Calculated properties

formula  symmetry  case  theory  M_tot per cell [μB]  largest local spin magnetic moment μ_spin [μB]
silver aluminium sulfide  P3m1  Cr_Ag center, site fraction 1/9  BEEF-vdW  5  4.030